r2SCAN+rVV10 gives atomic H adsorbed on W(110), with half a layer of O in threefold hollows (2×1) (coverage of 0.88 × 10¹⁴ cm⁻²) a shortest adsorbate–surface H–W distance of 1.86 Å.

CCSD(T)//ωB97X-D3(BJ) gives electron-impact dissociative attachment of SiFBrI2 gas forming SiFBrI and I⁻ (remark: not checked against measurements) a thermochemical onset at 0 K of 0.07 eV.

RPBE//rev-vdW-DF2 predicts that the reaction Rh(CH2CHCHCH2)(Cp)* + O* → Rh(CH2CHCCH2)(Cp)* + OH* on Rh(111) (remark: this method puts whole depositions too far uphill) has a ΔrE for separately adsorbed species of -0.32 eV.

r2SCAN+rVV10 predicts that the reaction Si-H* + SiMe3(NMe2) → Si-SiMe3* + HNMe2 (ligand exchange on a hydrogen-ended surface) on Si(100)-(2×1)-H with singly H-terminated dimer atoms (in-plane supercell area 1.18 nm²) (remark: not checked against measurements) has an E_ads before reaction (negative = bound) of -0.43 eV, an E_rxn (separated products vs. separated reactants) of 0.10 eV, a reaction energy ΔE, separated reactants → adsorbed products (before desorption) of -0.19 eV and an E_des of the gaseous product of 0.29 eV.

r2SCAN gives an O atom (bonded to 1 Ga and 3 Zn; 2.82 Å from the defect) at an O vacancy holding one H (charge -1; as H on metal; the missing O was bonded to 2 Ga and 2 Zn; nearest metals Ga at 1.5 Å, Ga at 1.6 Å, Zn at 1.9 Å, Zn at 2.4 Å and Zn at 2.9 Å) in a-GaZnO (Ga:Zn = 1:1) (remark: such values missed their lab check; a learned potential made the glass; metals trap two of the electrons, and in HSE06 such forms are almost never as stable as charge +1) a ¹⁷O QCC (C_Q) of -2.94 MHz and an electric field gradient asymmetry parameter of 0.46.

PBEsol (partly with r2SCAN force constants) + T-matrix and Boltzmann transport predicts that substitutional P on the Sn site (PSn) in rutile tin dioxide (P4_2/mnm, #136) (direction-averaged, defect charge +1, carrier-phonon scattering not included) (remark: the same calculation in r2SCAN missed its lab check on dopants that give free carriers; the defect's scattering is probably a little low) has a phonon thermal conductivity at 300 K and a defect density of 1 × 10¹⁷ cm⁻³ of 38.4 W/(m·K), a κph (T = 300 K, n_def = 1 × 10¹⁸ cm⁻³) of 38.2 W/(m·K), a κ_lat(300 K) at a defect concentration of 1×10¹⁹ cm⁻³ of 37.1 W/(m·K), a phononic thermal conductivity at 300 K with 1 × 10²⁰ defects per cubic centimeter of 29.6 W/(m·K) and a 300 K lattice thermal conductivity at a defect density of 1E21 cm-3 of 15.0 W/(m·K).

r2SCAN+rVV10 gives pyridine adsorbed on a free monolayer of WSe2 (coverage 0.66 per nm², intact) a nearest nonbonded approach of adsorbate C to surface Se of 3.48 Å.

RPBE ΔSCF on r2SCAN+rVV10 geometries predicts that an N atom (bonded to 2 C, and to Mo of the surface) of intact adsorbed 1,2,4-triazole on uncovered (110) face of molybdenum (coverage 0.89 × 10¹⁴ cm⁻²) (remark: not checked against measurements) has a core-level N 1s binding-energy shift (relative to N bonded to 2 C in gaseous triazole, after adding the adsorbate-free surface's work function) of -2.26 eV.

PBEsol predicts that indium (In) (I4/mmm, #139) (body-centred tetragonal structure, in tension along [001], other stresses relaxed) (remark: in r2SCAN the structure is unstable, or nearly so, even before it's strained) has a true axial stress σt under 30% tensile strain of 5.32 GPa, a true axial stress σt under 32.5% tensile strain of 5.49 GPa, a true axial stress σt under 35% tensile strain of 5.60 GPa, a true axial stress σt under 37.5% tensile strain of 5.66 GPa, a true axial stress σt under 40% tensile strain of 5.67 GPa and a true axial stress σt under 42.5% tensile strain of 5.64 GPa.

ωB97M-V//ωB97X-D3(BJ) gives the gas-phase dissociative electron attachment e⁻ + MoFCl3 → MoFCl2⁻ + Cl (remark: not checked against measurements) a thermochemical onset at 0 K of 1.15 eV.

ωB97M-V//ωB97X-D3(BJ) gives the gas-phase release of a singly charged oxygen cation from TeO3⁺ to form TeO2 (remark: not checked against measurements; unsure, as CCSD(T) disagrees; spin-contaminated) a dissociation energy (T = 0 K) of 4.10 eV.

PBEsol on r2SCAN geometries gives an extra Y atom in amorphous Si4O5N2 (charge 0, mean over cells) (remark: not checked against measurements; a learned potential made the glass; charge or spin leaves the guest in some cells; a lower path may be missing) an overall barrier to travel 10 Å from the most stable position of 3.15 eV.